Simulation summary

Crystal  Space group  System  measured  Functional  Remark  Result
AgAuCu$_{3}$Al$_{5}$  Cm  ε$_{biax}$ = -2% in the (100) plane  -  PET-OMat-S (machine-learned potential)  -  volume 15.1 Å³/atom
TiW$_{2}$Ta$_{2}$  Cm  -  -  PET-OMat-S (machine-learned potential)  -  volume 17.0 Å³/atom
α-Zr$_{2}$N$_{2}$S  -  ε$_{biax}$ = -1.2% in the (11$\bar{2}$0) plane  -  HSE06@PBE  -  calculated minimum direct energy gap 2.777 eV
MoRuSe2Te2  P2/m  -  -  DFT-PBE  -  shortest bond length from Te to its first coordination sphere 2.617 Å; distance from Te to its farthest first-shell neighbor 2.896 Å
hafnium titanate  P2$_{1}$2$_{1}$2  strained +3% in shear between [100] and [010]  unstrained HfTiO4 (phase not stated): static permittivity = 34.6 (ceramic, furnace-cooled (low) form)  DFT-PBEsol  -  low-frequency dielectric constant 59.3
HfTi$_{3}$O$_{8}$  C2/m  -  -  SevenNet-l3i5 (machine-learned potential)  without LO-TO splitting  highest Γ-point phonon frequency 763 cm-1
Sc$_{4}$InN$_{5}$  Immm  ε$_{biax}$ = -0.8% in the (010) plane  -  DFT-PBE  -  total energy per atom referenced to zero strain 2.083 meV atom⁻¹; average in-plane stress (tensile positive) -3.230 GPa
SnSi$_{5}$C$_{6}$  P3m1  -  -  DFT-PBE  -  directionally averaged hole effective mass (harmonic mean) 0.619 m₀